DFT results

GGA-PBEsol predicts that the (11-20) surface of w-BN (P63mc) (3.8 Å film) has a calculated band gap of 2.10 eV. As measured, bulk BN (hexagonal, P63/mmc) has a band gap of 6.4 eV (approximate).
SevenNet-l3i5+D3(BJ) (machine-learned potential) gives a Zn_Ga center (site 2 of 2) in trigonal In2Ga2SSe3 (P3m1) (1 in 8) a substitution energy of 0.44 eV.
GGA-PBEsol gives an Ag_Si center (site 1 of 2) in orthorhombic GeSi3O8 (Immm) (1 in 9) a substitution energy of 10.32 eV.
GGA-PBEsol predicts that a Nb_Hf center in FeB-type hafnium monosilicide (Pnma) (12.5% Nb) has a density of states within about 0.4 eV of the Fermi level of 0.317 states/eV per atom.
GGA-PBEsol predicts that trigonal Rb2LiRhCl6 (P-3m1) has a volume of 24.8 Å³/atom.
r²SCAN gives a C_i× center in rhombohedral titanium(IV) carbide (R-3m) (under +3% of biaxial strain in the (111) plane, 32-atom cell) a density of states within about 0.4 eV of the Fermi level of 0.179 states/eV per atom.
WC predicts that a (1 1 1)-oriented nickel surface (6.0 Å film) (remark: doubtful: it includes the strain energy of another functional's geometry) has a surface energy of 2.28 J/m2. As measured, Ni (Fm-3m) has a mean surface energy of 2.28 J/m² (crystal-vapor).
r2SCAN+D3(BJ)-ATM gives a Sn_Al center in cubic Cs2AgAlCl6 (Fm-3m) (1 in 4) a net spin moment of the cell of 0.998 μB and a largest spin moment on one atom of 0.208 μB.